First-principles data

monolayer GeS (SnS type), relaxed from a polar initial structure; HSE06 on r2SCAN+rVV10 geometries (remark: not checked against measurements); calculated bandgap energy 2.40 eV
amorphous SiO2 with 4.1 OH per nm², reaction O-H* + Ru(EtCp)2 → O-Ru(EtCp)* + EtCpH (Ru(EtCp)2 = bis(ethylcyclopentadienyl)ruthenium) at a full inhibitor layer of (diethylamino)trimethylsilane (bound by SiMe3(NEt2) + H* → SiC3H9* + C4H11N; 2.8 per nm²), 1.45 nm² cell, gas at 10 Pa; transition-state theory on optB88-vdW//r2SCAN+rVV10 (remark: not checked against measurements; from a constrained structure, not a true saddle; one patch of a glass that a learned potential made; the final products' energy is unknown; the slab has a lower form; with estimated vibrations); base-10 logarithm of the per-site net rate in s⁻¹ at 150 °C, assuming no competing reactions -58.9; base-10 logarithm of the per-site net rate in s⁻¹ at 250 °C, assuming no competing reactions -48.2; base-10 logarithm of the per-site net rate in s⁻¹ at 350 °C, assuming no competing reactions -41.0